First-principles data

Ti5Ga2N3 (space group R-3m) by DFT (PBEsol) -> volume 12.0 Å³/atom
AuBiF6 (space group Fm-3m) by vdW-DF3-opt1 -> volume 20.3 Å³/atom